{"compound": "ordered PbSi₁.₅Ge₁.₅", "space_group": "Cm", "method": "DFT-LDA", "remark": "doubtful: it includes the strain energy of another functional's geometry", "energy of mixing from PbSi3 and PbGe3 in the C2/m structure [meV/atom]": 14.90}